Q: What does PBE0-D3(BJ)/SMD//B3LYP-D4 give for the HF-mediated scission of the Si–O bond of Si(CH2CH2CF3)(OH)2-OSiH3, a cluster model of a low-κ film or a silane monolayer, in water (3 further explicit waters, etchant at 1 mol/L, associative path) (remark: this method missed its lab check; in ωB97M-V/SMD it lies below a neighboring minimum, so is no barrier from that side)?
A: The Gibbs energy ΔG of transition state 2 (transfer of hydrogen) relative to the infinitely separated reactants at 25 °C is 52.7 kJ/mol and the Gibbs free energy of TS3 (Si-O bond cleavage) relative to the separated reactants at 25 °C is 56.6 kJ/mol.

Task: estimate the harmonic transition-state theory on optB88-vdW//rev-vdW-DF2 result for the reaction Co(tmeda)Cl2* → Co(CH3N(CH2)CH2CH2N(CH3)CH3)Cl2* + H* on Si-terminated CoSi2(111) precovered with 6.1 I per nm² (1.49 nm² cell, tmeda: tetramethylethylenediamine) (remark: the same calculation in rev-vdW-DF2 missed its lab check on clean surfaces' barriers; the layer rearranges into a higher form than its reference, and a lower one may exist; the search may have missed a lower arrangement of the layer; the barrier may be too low, as DFT didn't follow the whole path; may be too fast, as any rise to the separated fragments isn't counted).
Answer: log10 of the reactive sticking coefficient at 300 °C, neglecting site blocking by the layer -12.5